formula & symmetry & theory & valence-band effective DOS at 300 K [cm^-3] & splitting between the top valence band and the next same-spin band [eV] & E_VBM − E_VBM(opposite spin) [eV] \\
\hline
EuSbO₄ & P2₁/c & r2SCAN & 4.2e+20 & 0.00 & 0.77 \\
RbKPuBr6 & P-31c & r2SCAN+rVV10 & 2.4e+20 & 0.00 & 0.32 \\
Tl₂AgCo₃F₁₂ & R3̄m & r2SCAN+U & 8.7e+20 & 0.00 & 0.04 \\
Tl₃Dy₃PaS₈ & R3̄m & r2SCAN+rVV10 & 6.2e+20 & 1.25 & 1.24 \\